DFT results

According to PBE, Li2O3Ti (space group C2/c, monoclinic) (biaxially strained by -2.4% in the (001) plane, cell otherwise fixed) has a ΔE vs. the undeformed cell of 10.69 meV atom⁻¹ and a half-trace of the in-plane stress tensor (compression negative) of -7.919 GPa.

According to PET-MAD-S 1.6 (machine-learned potential), PbSe2Sn (space group R-3m, rhombohedral) (ε_biax = -3.6% in the (10-10) plane) has a ΔE vs. the undeformed cell of 16.13 meV atom⁻¹ and a half-trace of the in-plane stress tensor (compression negative) of -2.561 GPa.

At the PBEsol level, BaPbS2 (space group R-3m, rhombohedral) (-1% [11-20] uniaxial strain) shows a ΔE vs. the undeformed cell of 0.506 meV atom⁻¹ and a uniaxial normal stress (compression negative) of -0.540 GPa.

At the GFN1-xTB (tight binding) level, Ge3Sn5 (space group P-43m, cubic) (ε_biax = -1.2% in the (001) plane) shows a ΔE vs. the undeformed cell of 1.827 meV atom⁻¹ and a half-trace of the in-plane stress tensor (compression negative) of -0.815 GPa.

According to BKS (force field), β-quartz O2Si (+1.5% [1-100] uniaxial strain) has a ΔE vs. the undeformed cell of 1.309 meV atom⁻¹ and a uniaxial normal stress (compression negative) of 2.058 GPa.

According to MACE-MPA-0+D3(BJ) (machine-learned potential), BiLi2NbO6 (space group R3, rhombohedral) (ε_biax = -1% in the (10-10) plane) has a ΔE vs. the undeformed cell of 1.552 meV atom⁻¹ and a half-trace of the in-plane stress tensor (compression negative) of -2.223 GPa.

At the PBEsol level, HgTe2Zn (space group R3m, rhombohedral) (applied [1-100]–[0001] shear of +3%) shows a ΔE vs. the undeformed cell of 1.383 meV atom⁻¹ and a shearing stress of 0.476 GPa.

At the MACE-MPA-0 (machine-learned potential) level, O4TaV (space group I-4m2, tetragonal) (ε_biax = -1% in the (110) plane) shows a ΔE vs. the undeformed cell of 1.399 meV atom⁻¹ and a half-trace of the in-plane stress tensor (compression negative) of -1.743 GPa.